First-principles data

compound	space group	case	functional	remark	result	experiment
AlBIn2Sb4(010)	Cm	6.4 Å film	DFT-HSE06	doubtful	theoretical Eg^dir 0.399 eV	-
YSeF (yttrium selenide fluoride)	P-6m2	As_Se, 5.56% As	DFT-HSE06	-	theoretical HOMO-LUMO energy gap ΔEHL 0.000 eV; net μ_spin per cell 1 μ_B; maximum local spin moment 0.304 μ_B	-
Al3CuGe2Sc2Y	Amm2	-	DFT-PBEsol	-	volume 18 Å³ per atom	-
CaRu2P2	I4/mmm	Sr substituting for Ca, 1 in 5	DFT-HSE06	-	ΔE_sub 0.3 eV	-
Pd4Sb4Zr3	I-42m	Sb_i×, 33-atom cell	r2SCAN+SOC	-	theoretical largest Eg near the Fermi energy 0.610 eV; theoretical HOMO-LUMO energy gap ΔEHL 0.000 eV	-
Ag2AuSn(100)	I-4m2	6.5 Å film	r2SCAN+rVV10	-	N(E) within ~0.2 eV of EF 0.340 states/eV per atom	-
AsAuHLa	P3m1	-	DFT-PBEsol	-	volume 18 Å³ per atom	-
Pt4Sc5Sn	P4/mmm	-	optB88-vdW	-	N(E) within ~0.4 eV of EF 0.703 states/eV per atom	-
Cd2Zn3S2Se3	R3m	(11-20) surface, 6.0 Å film	HISS	-	theoretical band gap 3.2 eV	-
Si6Sn	C2/m	Si_i×, 42-atom cell, Sn-rich	DFT-HSE06	doubtful: it includes the strain energy of another functional's geometry	ΔEf 3.9 eV	-
CaGa3Mg(100)	I-4m2	8.5 Å film	DFT-PBEsol	-	workfunction 3.7 eV	-
Au3BiGa4Sr2	C222	Cd_Au (5-fold site), 1 in 9	r2SCAN+SOC	-	N(E) within ~0.4 eV of EF 0.353 states/eV per atom	-
Mg2SiO4	Cmc21	Sn substituting for Mg (4-fold site), 1 in 20	DFT-PBEsol	-	ΔE_sub 5.6 eV	-
Hf3Zr2S9Se	P3m1	Cl substituting for S (site 7 of 9), 1 in 27	DFT-PBEsol	-	theoretical HOMO-LUMO energy gap ΔEHL 0.000 eV	-
Ba2O3Pd(001)	Immm	13.2 Å film	DFT (LDA)	doubtful: it includes the strain energy of another functional's geometry	specific surface energy 0.6 J m⁻²	-
gurimite (barium orthovanadate)	-	-	SCAN+rVV10	-	theoretical largest Eg near the Fermi energy 4.187 eV; theoretical HOMO-LUMO energy gap ΔEHL 4.187 eV	optical gap 4.0 eV (rhombohedral, fundamental absorption boundary, optical absorption)
CoFeGaHf	F-43m	Zn_Ga, 1 in 8	DFT-r2SCAN	-	ΔE_sub 1.0 eV	-
Al3F18Gd2La	Immm	-	HISS	-	magnetization M 0.6 μ_B/atom	-
NbAu2	P6/mmm	Sn substituting for Nb, 1 in 9	DFT-PBEsol	doubtful	ΔE_sub 1.3 eV	-
A15 GeV3	-	-	DFT-HSE06	-	N(E) within ~0.4 eV of EF 0.922 states/eV per atom	-
BaSr2Zn	P4/mmm	-	MACE-MPA-0 (machine-learned potential)	-	elastic stiffness c44 10.52 GPa; Poisson's ratio (Voigt–Reuss–Hill average) 0.255; isotropic aggregate VP 2.943 km s⁻¹; shear sound speed (polycrystalline) 1.688 km s⁻¹; θD from elastic constants 159.1 K	-
Hf2TaS3Se3	R3	-	r2SCAN+D3(BJ)	-	volume 23 Å³ per atom	-
GaSiTe4	I-4	Al_Ga, 1 in 8	PET-OMAD-S (machine-learned potential)	doubtful: the cell isn't fully relaxed	ΔE_sub -0.2 eV	-
LiRuZnZr3	I4/mmm	-	PET-OMAD-S (machine-learned potential)	-	shear sound speed (polycrystalline) 2.354 km s⁻¹; θD from elastic constants 302.7 K	-